Computed values

We ran GGA-PBE on Nb1 P2 Ta1 (Imm2) and found that its electronic DOS in a window of about ±0.4 eV centered on the Fermi energy is 0.245 states/eV per atom.